DFT results

At the TASK level, iron substituting for gallium near the interface of amorphous Al2O3 on amorphous InGaZnO4 (2.3 Å into the a-InGaZnO4 from interface 1) (remark: one site in one model; shallow levels aren't counted) shows a most stable defect charge state with the Fermi energy at the amorphous InGaZnO4 valence-band edge of 1 e and a q at EF = E_CBM of amorphous InGaZnO4 of 0.00 e.